DFT results

compound	symmetry	case	functional	result
Al₄CO₄	Cmc2₁	-1% [010] uniaxial strain	DFT-PBEsol	calculated band gap 3.75 eV
Mg₃BN₃	P6₃/mmc	-	hybrid DFT (HSE06)	calculated smallest direct gap 2.591 eV